- Cs4CdIn2Cl12 (R-3m, rhombohedral), cell parameters taken from Cs4CdBi2Cl12: MS0 (remark: doubtful) hole mass (harmonic mean over directions) 2.400 m_e